Compound & System & Theory & Remark & Binding energy of the complex for Sn_Hf⁻² + Ta_Hf⁻¹ -> (Sn_Hf-Ta_Hf)⁻³ (energy cost of separating the pair) [eV] \\
\hline
monoclinic hafnium oxide & Ta at the Hf position neighboring Sn at the Hf position & r²SCAN & some electrons of Sn_Hf–Ta_Hf(-3) may be the host's own & -0.19 \\